Computed values

Formula & System & Method & Remark & Result \\
\hline
regular Si-Si bond site in the near-interface region of SiO2 on (001)-oriented Si0.75Ge0.25 pseudomorphically strained to Si & 1.6 Å into the Si0.75Ge0.25 from interface 1 & TASK & one site in one model; one charge is only metastable; the same calculation in HSE06 missed its lab check & thermodynamic charge-state transition energy (+2/+1) from the valence band top of Si0.75Ge0.25 -0.76 eV; thermodynamic charge-state transition energy (+2/0) from the valence band top of Si0.75Ge0.25 -1.23 eV; thermodynamic charge-state transition energy (+1/0) from the valence band top of Si0.75Ge0.25 -1.71 eV \\
Ni on Si's site near the interface of pseudomorphic Si0.75Ge0.25 on Si(001) & 2.1 Å into the Si0.75Ge0.25 from interface 1, at a site bonded to 4 Si & HISS & one site in one model; one charge is only metastable & thermodynamic charge-state transition energy (+1/0) from the valence band top of Si0.75Ge0.25 -0.15 eV \\